First-principles data

crystal; space group; case; functional; remark; result; lab value
CaPt2Ge2; P4/nmm; -; DFT-PBEsol; -; "density 10.35 g/cm³; D(E_F) 0.46 per eV per atom"; -
TaO2(ClO2); P21; -; r2SCAN+rVV10; without LO-TO splitting; highest phonon wavenumber at q = 0 (without LO–TO splitting) 958 cm⁻¹; -
WSc2O6; P-31m; -; DFT-r2SCAN; -; ΔE_f -3.10 eV per atom; -
stannous bromide; Pnma; -; r2SCAN+rVV10; -; "density 5.00 g/cm³; signed distance to the hull of all other phases (positive above) 7 meV per atom; energy of cohesion 2.97 eV per atom"; density 4.92 g/cm³, cohesive energy 2.71 eV per atom (heats of formation)
In4Mg5Li6Cl20; P21/c; -; r2SCAN+rVV10; -; theoretical VBM–CBM gap 3.79 eV; -
TlScS2; P63/mmc; -; r2SCAN+rVV10; -; "density 5.71 g/cm³; signed distance to the hull of all other phases (positive above) -30 meV per atom; energy of cohesion 4.79 eV per atom"; -
In2BaBr4; C2; -; r2SCAN+rVV10; -; net magnetization 0.00 μB/atom; -
KAs4O6Br; P6/mmm; -; r2SCAN, of the electrons alone, at long wavelengths; -; "optical anisotropy Δn 0.332; refractive index (RI) 1.937"; -
CdCa2SrO4; Cmmm; -; r2SCAN, averaged at 300 K; -; direction-averaged hole mass 1.30 m_0; -
Al2BaGe2O8; R-3; temperature: 300; DFT-r2SCAN; -; "r2SCAN Boltzmann-transport lattice thermal conductivity κ_l along the best-conducting direction at 300 K 4.96 W m⁻¹ K⁻¹; isotopically pure average lattice thermal conductivity at 300 K (r2SCAN, BTE) 3.91 W m⁻¹ K⁻¹; 4ph scattering rate Γ_4ph normalised by the total rate for heat-carrying modes at 300 K (BTE with r2SCAN force constants) 11 %; cutoff MFP giving half of the total lattice thermal conductivity at 300 K by the BTE with the r2SCAN meta-GGA 6.9 nm"; -
MoSc2O6; P-31m; -; r2SCAN+rVV10; -; theoretical VBM–CBM gap 2.06 eV; -
TiHfSeS5; Pm; -; r2SCAN+rVV10; or more; maximum eigenvalue of the hole effective-mass tensor 50 m_0; -
Au3KTe2; P-3m1; -; an independent-particle absorption spectrum (r2SCAN+rVV10, shifted to HSE06's gap); -; "birefringence Δn at 589 nm 0.469; refractive index at a wavelength of 589 nm 3.60; theoretical absorption onset offset E_onset − E_g 0.70 eV"; -
BaMg2F6; Fm-3m; -; r2SCAN+rVV10; -; ΔE_f -3.97 eV per atom; -
Zn2NH2F3; Pc; -; r2SCAN+rVV10; -; "elastic shear modulus 8.2 GPa; E 22.1 GPa"; -
Zn2Li3NaCl8; R-3m; -; r2SCAN+rVV10; -; "density 2.69 g/cm³; signed distance to the hull of all other phases (positive above) 13 meV per atom; energy of cohesion 3.24 eV per atom"; -